Simulation summary

| formula | space group | method | K0 [GPa] |
|---|---|---|---|
| ScMo2In4 | I4/mmm | r²SCAN | 120 |
| La3Rh2In3 | P-62m | PET-OMat-S (machine-learned potential) | 61 |
| rhombohedral Cd3Hg2STe4 | R3m, No. 160 | PET-OMat-S (machine-learned potential) | 36 |
| rhombohedral CsAcS2 (cesium actinium sulfide) | R3m, No. 160 | PET-MAD-S 1.6 (machine-learned potential) | 35 |
| Nb2Ru2CN | Imma | PET-OMat-S (machine-learned potential) | 274 |
| rhombohedral GaAl3P3Bi | R3m, No. 160 | r²SCAN | 74 |
| SrPbAl2O6 | Fm-3m | GGA-PBEsol | 159 |
| orthorhombic Sc6Zn5Si (scandium zinc silicide) | Cmmm, No. 65 | MACE-MPA-0 (machine-learned potential) | 67 |
| orthorhombic intermetallic VPd5 | Cmmm, No. 65 | GGA-PBEsol | 210 |
| rhombohedral SnSi5C6 | R3, No. 146 | GGA-PBEsol | 204 |
| tetragonal intermetallic Fe2CoPt7Ni4 | P4mm, No. 99 | r²SCAN | 229 |
| rhombohedral CaGa2SnO6 (calcium gallium tin oxide) | R-3, No. 148 | LDA | 121 |
| cubic intermetallic YScAgCu | F-43m, No. 216 | SevenNet-l3i5 (machine-learned potential) | 70 |
| Rh3Cu3Ni2 | Amm2 | SevenNet-l3i5 (machine-learned potential) | 186 |
| orthorhombic Cu2HgSiSe2Te2 | Fmm2, No. 42 | PET-OMat-S (machine-learned potential) | 51 |
| orthorhombic intermetallic TiMn2Ga3 | Cmmm, No. 65 | MACE-MPA-0 (machine-learned potential) | 111 |
| InAl4As2Sb3 | Cm | SevenNet-0+D3(BJ) (machine-learned potential) | 57 |
| Hf5TiMo2C4N4 | C2 | PET-OMAD-S (machine-learned potential) | 250 |
| orthorhombic ordered Hf0.5Ti1.5Ge | Fmm2, No. 42 | PET-OMAD-S (machine-learned potential) | 124 |
| rhombohedral BeHgS2 (beryllium mercury sulfide) | R3m, No. 160 | MACE-MPA-0 (machine-learned potential) | 62 |
| FeCo4Pd3Pt2 | Pmmm | PET-OMat-S (machine-learned potential) | 138 |
| monoclinic ordered Zr0.8Ti0.2O | C2/m, No. 12 | MACE-MPA-0 (machine-learned potential) | 160 |
| triclinic Al8C2S5O3 | P1, No. 1 | MACE-MPA-0 (machine-learned potential) | 82 |
| hexagonal Y3MnAl3SiGe | P-6, No. 174 | GGA-PBEsol | 96 |